DFT results

| Compound | Space group | Case | Functional | WF [eV] |
|---|---|---|---|---|
| HoNi₂B₂C (holmium nickel borocarbide) | I4/mmm | (001) face, HoC-terminated, with B beneath | r2SCAN | 3.04 |
| Nb₄SiTe₄(110) surface | Pbam | Te-terminated, with Te, Te, Te, Te and 2 Nb beneath | r²SCAN+rVV10 | 5.02 |
| W-Co compound WCo₃ | P6̄m2 | (101̄0) face, terminated by 2 Co, with WCo beneath | r2SCAN | 5.04 |
| calcium nickel boride Ca₅Ni₁₅B₄ | P6₃/mmc | (0001) face, Ca-terminated, with 3 Ni, 2 B, Ca, 3 Ni, CaNi₂, 3 Ni, Ca, 2 B, 3 Ni, Ca, Ni, Ca, 3 Ni and 2 B beneath | r2SCAN | 1.81 |
| barium zinc silicide Ba₃Zn₄Si₂ | C2/m | (100) face, Zn-terminated, with Si beneath | r2SCAN | 3.11 |
| nickel gallium germanide NiGaGe | F4̄3m | (100) face, Ni-terminated, with GaGe beneath | r2SCAN | 4.11 |
| Co4GaAl3 | Pmmm | (011) surface, ending in CoAl over CoAl and CoAl | r2SCAN | 4.17 |
| CsCl-type SmZn(111) surface | - | Zn-terminated, with Sm beneath | r2SCAN | 3.64 |